Computed values

Crystal; Case; Theory; Remark; Energy relative to AbBcA BcAaB stacking [meV per unit cell]
bilayer of α-In2Se3-type Ga2S3 (fourfold side up) on α-In2Se3-type Ga2S3 (fourfold side down) in AbBcA CaBbC stacking; stacking order: bottom → top, anions: uppercase; HSE06-D3(BJ) on r²SCAN+rVV10 geometries; "not checked against measurements; sensitive to the layer spacing, which this method didn't relax"; 9.44